AgLaZn2 (F-43m, No. 216) | HISS | bulk modulus: 64 GPa
CsLiSe (P4/nmm) | DFT-PBEsol | bulk modulus: 21 GPa
Co2Sn2Sr (I4/mmm, No. 139) | DFT-PBEsol | bulk modulus: 78 GPa
K2CdSnBr6 (R3) | DFT-PBEsol | bulk modulus: 24 GPa
ordered Cd0.4Hg0.6S0.2Se0.2Te0.6 (Cm, No. 8) | Stillinger-Weber (force field) | bulk modulus: 48 GPa
MnVCo6In4 (C2/m) | SevenNet-0 (machine-learned potential) | bulk modulus: 128 GPa
Ba2O6PSb (Fm-3m, No. 225) | DFT-PBEsol | bulk modulus: 153 GPa
ordered YCuTe1.5S0.5 (Cm, No. 8) | DFT-r2SCAN | bulk modulus: 58 GPa
TaRuP (F-43m) | DFT-PBEsol | bulk modulus: 224 GPa
Mn3Nb2V (P4/mmm, No. 123) | DFT-HSE06 | bulk modulus: 242 GPa
SbTaTi2 (P4/mmm, No. 123) | MACE-MPA-0 (machine-learned potential) | bulk modulus: 134 GPa
YPd7 (Fm-3m) | DFT-PBEsol | bulk modulus: 171 GPa
Hg2Zn3Se5 (R3m) | PET-MAD-S 1.6 (machine-learned potential) | bulk modulus: 54 GPa
Mg2RaS2Se (Immm, No. 71) | PET-MAD-S 1.6 (machine-learned potential) | bulk modulus: 51 GPa
ordered In0.5Al0.5As0.75Sb0.25 (Pmm2, No. 25) | PET-OMat-S (machine-learned potential) | bulk modulus: 53 GPa
NiNb2O6 (C2/m) | DFT-PBEsol | bulk modulus: 118 GPa
N2OTi2 (I4/mmm, No. 139) | DFT-r2SCAN | bulk modulus: 181 GPa
SrO4 (C2/c) | DFT-PBEsol | bulk modulus: 65 GPa
H6Mg2Sr (P4/mmm, No. 123) | optB86b-vdW | bulk modulus: 43 GPa
Ni2PtTi (P4/mmm, No. 123) | SOGGA | bulk modulus: 239 GPa
Al2BaO6Pb (R-3, No. 148) | MACE-MPA-0 (machine-learned potential) | bulk modulus: 98 GPa
InMg2Sc (P4/mmm, No. 123) | PET-OMAD-S (machine-learned potential) | bulk modulus: 52 GPa
CdZr4 (I4/mmm, No. 139) | DFT-PBEsol | bulk modulus: 96 GPa
S3Se3Sn2Ti (P3m1, No. 156) | r2SCAN+rVV10 | bulk modulus: 36 GPa
In5N2AsSb2 (Cm) | PET-MAD-S 1.6 (machine-learned potential) | bulk modulus: 67 GPa
Sc2N (I41/amd) | MACE-MPA-0 (machine-learned potential) | bulk modulus: 113 GPa
Hf3N (R-3c, No. 167) | PET-MAD-S 1.6 (machine-learned potential) | bulk modulus: 143 GPa
AgAu5Cd2 (I4/mmm, No. 139) | DFT-PBEsol | bulk modulus: 141 GPa
GaO4V (Cmcm, No. 63) | PET-MAD-S 1.6+D3(BJ) (machine-learned potential) | bulk modulus: 111 GPa
In2AlGaN3Sb (Cm) | DFT-PBEsol | bulk modulus: 45 GPa
ordered BeZnS0.5Te1.5 (Pm, No. 6) | PET-OMat-S (machine-learned potential) | bulk modulus: 53 GPa
Ti3Ir2PdGaAl2 (Amm2) | SevenNet-l3i5 (machine-learned potential) | bulk modulus: 155 GPa